DFT results

formula  symmetry  method  CIELAB lightness L*  a* value  yellowness (b*)  chroma C*
La2Ni2Si  Immm, no. 71  r2SCAN  79  1  1  2
Hf3Mo2Ag  P4/mmm, no. 123  r2SCAN  72  6  -2  6
Mg5NiCu4  P4/mmm, no. 123  r2SCAN  89  -2  0.00  2
SnBi2Te  P4/nmm, no. 129  r2SCAN+rVV10  91  1  0.00  1
Cu4AuGa2  Immm, no. 71  r2SCAN  86  1  2  2
LaYCuAg  F-43m  r2SCAN  69  19  -7  21
Y2Rh2Pd  P4/mbm, no. 127  r2SCAN  81  1  -1  1
Ca2MgPd4Ga3  P-4m2, no. 115  r2SCAN  87  -1  10  10
La4MgAgZn2  R-3m, no. 166  r2SCAN  82  -2  1  3
Sc2Hf3NbN6  C2/m, no. 12  r2SCAN  91  -3  16  17
Ca2Zn6Ga  P-3m1  r2SCAN  87  3  4  5
Au5Zn4Ga  P4/mmm, no. 123  r2SCAN  88  1  -1  1
Y2RuB10  Pbam  r2SCAN  68  0.00  0.00  0.00
Ca2Ir3PtSn4  P-4m2, no. 115  r2SCAN  79  2  10  10
CrGaAl  P42/mmc  r2SCAN  76  -1  -8  9
MgNiSi  Pnma, no. 62  r2SCAN  77  3  10  11
ScMg2In  Cmcm, no. 63  r2SCAN  80  0.00  5  5
Ti3V2P3  P63/mcm, no. 193  r2SCAN  80  0.00  5  5
Ca4SiAs  P4/mmm, no. 123  r2SCAN  61  -2  -3  4
Sc2RhGe2  C2/m  r2SCAN  74  0.00  2  2
Ni2Ru2Ir  P21/m, no. 11  r2SCAN  87  1  0.00  1
YMnAl2  Cmcm, no. 63  r2SCAN  79  0.00  3  3
PdAg2  I4/mmm  r2SCAN  81  -2  6  6
Nb2V3Cr  R-3m, no. 166  r2SCAN  83  -2  2  3